{"formula": "monoclinic HfO2", "sg": "P21/c", "case": "Sn on Hf's site next to interstitial Cu, charge 0, spin 1/2, about C1 symmetry, nucleus: O with 1 Cu at 2.03 Å and 3 Hf at 2.12 to 2.18 Å, 2.58 Å from the atom with the most spin", "xc": "r2SCAN on HSE06 geometries", "remark": "this charge is never the stable one; in a test radical the isotropic part was over 25% off the all-electron value", "isotropic ¹⁷O hyperfine coupling a [MHz]": -106, "axial ¹⁷O hyperfine coupling b (A∥ = a + 2b) [MHz]": -13.1}
{"formula": "monoclinic ZrO2", "sg": "P21/c", "case": "Al on Zr's site next to interstitial H, charge +1, spin 1/2, about C1 symmetry, nucleus: O with 4 Zr at 2.15 to 2.33 Å, 2.54 Å from the atom with the most spin", "xc": "PBEsol on HSE06 geometries", "remark": "a lower, rearranged state exists", "isotropic ¹⁷O hyperfine coupling a [MHz]": -4.72, "axial ¹⁷O hyperfine coupling b (A∥ = a + 2b) [MHz]": -5.09, "quadrupole coupling eQVzz/h of ¹⁷O [MHz]": -0.83, "net spin on the atom (in its Voronoi cell) [electrons]": 0.030}
{"formula": "theta-Al2O3", "case": "Hf atom occupying an Al lattice site next to a N atom occupying an O lattice site, charge -1, spin 1/2, on the Al site with 6 O at a mean 1.93 Å and the O site with 4 Al at a mean 1.93 Å, about Cs symmetry, nucleus: O with 2 Al at 1.75 to 1.80 Å and 1 Hf at 2.04 Å, 2.04 Å from the atom with the most spin, mean of 2 alike", "xc": "DD-PBE0 on HSE06 geometries", "isotropic ¹⁷O hyperfine coupling a [MHz]": -35.5, "axial ¹⁷O hyperfine coupling b (A∥ = a + 2b) [MHz]": -8.28, "quadrupole coupling eQVzz/h of ¹⁷O [MHz]": -1.59, "net spin on the atom (in its Voronoi cell) [electrons]": 0.078}